We ran GGA-PBEsol on the close-packed B-type step (triangular microfacet) on the (111) surface of cubic cobalt (Fm3̄m, #225) (unreconstructed, one layer high, from the vicinal (331) surface with terraces 5.0 Å wide) (remark: such dipoles came out smaller than the few measured ones) and found that its step dipole moment per period (positive if it lowers the work function) is 0.198 D.